First-principles data

According to r²SCAN, an oxygen vacancy near the a-Al2O3/β-Ga2O3(-201) interface (1.1 Å into the amorphous Al2O3 from interface 1, at a site bonded to 3 Al) (remark: one site in one model; a metastable level in HSE06; not converged with the cell's size; a lower structure may be missing; the same calculation in HSE06 missed its lab check) has a (+2/+1) trap energy level above the β-Ga2O3 valence band (ET − EV) of 2.87 eV.